DFT results

compound  symmetry  system  functional  result
Be6B2O9  P21  compare: mixture  DFT (PBEsol)  GGA-PBEsol atomic volume 6.93 Å^3/atom; formation energy calculated with the PBEsol functional -2.686 eV atom⁻¹
CaAlSiH  P3m1  -  diffusion Monte Carlo on cohesion (with LDA's fixed nodes)  DMC cohesive energy 3.46 eV atom⁻¹
CuGe2N3  Cmc21  -  HSE06 hybrid DFT  calculated band-gap energy 1.50 eV
Ir2Pt5B  P-6m2  -  r2SCAN meta-GGA  formation energy from the elements -0.06 eV atom⁻¹
FeMoCl6  Cc  transition: Curie  r2SCAN linear response  linear-response Curie–Weiss temperature ΘCW -348 K; width of the magnon spectrum calculated by linear response 72 meV; magnon stiffness (linear response) 271 meV Å²
BaSiF6  R-3m  -  r2SCAN meta-GGA  ion-clamped dielectric constant (r²SCAN) 2.14
Sr4SiI3Br  C2/m  -  HSE06 hybrid DFT  calculated band-gap energy 0.79 eV
delafossite LuAgO2  R-3m  -  HSE06 hybrid DFT  formation energy from the elements -2.34 eV atom⁻¹
Rb2PtAs2  Cmcm  -  r2SCAN meta-GGA  magnetic moment per atom 0.00 μB per atom
Ac2CoMnO6  Fm-3m  -  r2SCAN+U fit to orders  magnon bandwidth from energy mapping 207 meV; paramagnetic Curie temperature θp by total-energy mapping of magnetic orders 523 K; spin wave stiffness coefficient from exchange constants fitted to spin configurations 170 meV Å²
PmMg9Zn6Bi11  P1  -  r2SCAN meta-GGA  formation energy from the elements -0.18 eV atom⁻¹
Zr2CN  R-3m  -  DFT (PBE)  volume per atom 12.6 Å^3/atom
RbBr3  R-3m  -  r2SCAN+rVV10  volume per atom 50.7 Å^3/atom
Eu2GeO4  P21  -  r2SCAN meta-GGA  formation energy from the elements -2.61 eV atom⁻¹
Hf3Pt3Sb4  I-43d  -  HSE06 hybrid DFT  calculated smallest direct band-gap energy Eg,dir 1.49 eV
Nd3Au3Sb4  I-43d  -  r2SCAN+rVV10  mass per unit volume 9.95 g/cc
Cu2ZnMn2Se4  Fmm2  -  r2SCAN meta-GGA  largest altermagnetic splitting between spin-up and spin-down bands 0.28 eV; avg. altermagnetic splitting ΔE_avg 0.046 eV; energy of the lowest non-altermagnetic order relative to the lowest altermagnetic order 5.9 meV per magnetic atom
Li5Mo3Ir7  P3m1  -  DFT (PBE)  volume per atom 14.4 Å^3/atom
NiMnFeF6  P312  -  DFT (PBE)  highest magnetic moment on any atom 4.05 μB; volume magnetization μ0M 0.75 T
MgNiSi2  Cmcm  -  DFT (PBE)  mass per unit volume 4.05 g/cc; energy relative to the most stable decomposition products 33 meV/atom; cohesive energy (E_coh) 4.14 eV atom⁻¹; total DOS at the Fermi energy 0.30 per eV per atom
Cs2ZrF6  P-3m1  -  r2SCAN0  calculated band-gap energy 10.61 eV
Ag3AuO2  R-3m  -  HSE06 hybrid DFT  calculated smallest direct band-gap energy Eg,dir 1.63 eV
VNi3Be4  P4/mmm  -  r2SCAN meta-GGA  mass per unit volume 5.81 g/cc; cohesive energy (E_coh) 4.52 eV atom⁻¹; total DOS at the Fermi energy 0.41 per eV per atom
RbTlO2  R-3m  -  r2SCAN+rVV10  calculated smallest direct band-gap energy Eg,dir 1.44 eV
AlCrO3(AsO4)  P1  -  r2SCAN meta-GGA  calculated smallest direct band-gap energy Eg,dir 2.22 eV
NaCu3O2  Ibam  -  DFT (PBE)  calculated smallest direct band-gap energy Eg,dir 0.88 eV
MgFeF6  C2/c  -  r2SCAN+U  calculated band-gap energy 0.77 eV
Lu2GaAlO6  P31m  -  HSE06 hybrid DFT  volume per atom 11.6 Å^3/atom
TiO2  Imma  -  r2SCAN meta-GGA  magnetic moment per atom 0.00 μB per atom
YCuAs2  P21/m  -  r2SCAN meta-GGA  magnetic moment per atom 0.00 μB per atom
CaBiO2Br  I4mm  -  an optimally tuned hybrid (PBE-based, with a spin-orbit correction)  excess of the minimum direct energy gap over Eg as predicted by the optimally tuned hybrid 0.16 eV
Cs2AgCrS4  I-4  -  DFT (PBE)  calculated band-gap energy 0.00 eV